DFT results

evGW0@PBEsol run on ordered Ga₀.₂Al₀.₈P₀.₈Sb₀.₂ (space group C2) finished: theoretical band-gap energy = 1.26 eV
rVV10 run on AlAsSiS (space group P3m1), two-dimensional structure, 3 layers finished: theoretical band-gap energy = 1.08 eV
hybrid DFT (HSE06) run on Zn₃BeS₂Se₂(112̄0) (space group R3m), 5.7 Å film finished: theoretical band-gap energy = 3.26 eV
hybrid DFT (HSE06) run on CaSr₆Ba₂(100) (space group C2/m), 18.7 Å film finished: theoretical band-gap energy = 0.00 eV